CrAlF₆ (space group R3̄) / PBEsol / shear modulus (Hill average) 51.17 GPa / Young's modulus (Hill average) 107.1 GPa / elastic constant C11 94.21 GPa / elastic constant C12 -27.55 GPa / elastic constant C13 34.18 GPa / elastic constant C33 139.2 GPa
TaNiAgAl (space group F4̄3m) / HSE12 / lowest optical phonon at the zone centre (negative if imaginary) 145.1 cm⁻¹
monoclinic Cu₂SiS₃ (space group Cc), +1.8% [100]/[010] shear strain / PBEsol / hole mass (harmonic mean over directions) 0.530 m_e / energy relative to the unstrained cell 0.737 meV/atom / shear stress 0.768 GPa
Ni₆AlTe₂ (space group I4mm) / LAK / density of states within about 0.2 eV of the Fermi level 0.592 states/eV per atom
Hg3MgTe4 (space group R3m) / CHGNet 0.3.0 (machine-learned potential) / volume 36.2 Å³/atom
Nb₈Fe (space group Fmmm) / PBEsol / lowest optical phonon at the zone centre (negative if imaginary) 119.3 cm⁻¹
Al4PAs3 (space group Amm2), on the lattice of Ga4PAs3 / PBEsol / bulk modulus 80 GPa
BeCuGaSe3 (space group Cc), +0.5% biaxial strain in the (001) plane / r2SCAN / energy relative to the unstrained cell 0.472 meV/atom / mean in-plane stress, positive in tension 0.789 GPa
Be₃PbS₄ (space group P4̄3m) / r2SCAN / volume 19.0 Å³/atom
AgCd₂GaS₄ (space group Pmn2₁), -2.4% [001] uniaxial strain / PBEsol / mean electron effective mass 0.13 m_e
TlRbLi₂Te₂ (space group P4mm), lattice fixed to that of CsRbLi₂Te₂ / r2SCAN / bulk modulus 10 GPa
Pb₅Se₂I₆ (space group C2/m) / r2SCAN+rVV10 / lattice constant a 14.45 Å / lattice constant b 4.470 Å / lattice constant c 15.06 Å / density 6.747 g/cm³ / mean distance to the nearest neighbour 3.063 Å / β of the conventional cell 98.51 °
K₂PbSnGeS₄ (space group Cm) / PET-MAD-S 1.6 (machine-learned potential) / lowest optical phonon at the zone centre (negative if imaginary) 32.28 cm⁻¹
YSn₂ (space group Cmcm) / r2SCAN / longest distance from Y to its first shell of neighbours 3.468 Å
MgLa₂Co₂ (space group Cmmm), +2.4% [001] uniaxial strain / WC / net magnetic moment 0.27 μB/atom
ZrTiVSe₆ (space group Cm) / r2SCAN+D3(BJ) / net magnetic moment 0.14 μB/atom